Simulation summary

LDA predicts that HfMnCl₆ (R3̄) has a total magnetic moment per atom of 0.62 μ_B/atom.
OFR2 predicts that AlPt₂V (Fm3̄m) has a total magnetic moment per atom of 0.53 μ_B/atom.
r2SCAN+rVV10 gives NiIr₂Co₂ (Cm) a total magnetic moment per atom of 1.12 μ_B/atom.
PBEsol predicts that SnCoFe₄ (P4/mmm) has a total magnetic moment per atom of 1.65 μ_B/atom.